First-principles data

Q: What does r2SCAN give for the (112) surface of Hf2NiAl8 [P4/mmm] (no spin)?
A: The surface formation energy is 1.37 J m-2.

Q: What does r2SCAN give for SmMoFe11 [Imm2]?
A: The bulk modulus B is 138 GPa.

Q: What does r2SCAN give for tetragonal MnCo5Zn4 [P4/mmm, No. 123]?
A: The modulus of rigidity is 76 GPa and the elastic modulus (E) is 193 GPa.

Q: What does PBEsol+DMFT at 600 K, paramagnetic give for monoclinic Sr4Nb5O15 [C2/m, No. 12]?
A: The correlation-induced mass enhancement calculated with DMFT is 1.17, the DMFT electronic specific heat coefficient per formula unit is 16.0 mJ/(mol K²), the maximum DMFT instantaneous local moment √⟨m_z²⟩ is 1.44 μB, the largest long-lived local moment along one axis in paramagnetic DMFT is 0.12 μB and the paramagnetic DMFT band gap is 0.0 eV.

Q: What does r2SCAN+U give for Ag3V4O12 [P1]?
A: The density is 4.91 g/cm³ and the signed distance to the hull of all other phases (positive above) is 27 meV atom⁻¹.

Task: estimate the r2SCAN result for Sr2(CN2)Br2 [C2/m].
Answer: total magnetic moment per atom 0.00 μB per atom

Task: estimate the HSE06 result for monoclinic BaP3 [C2/m, No. 12].
Answer: computed smallest valence-to-conduction band separation at the same k-point 1.33 eV

Q: What does r2SCAN give for Mn4Fe2Ga3 [C2/m]?
A: The total magnetic moment per atom is 0.64 μB per atom.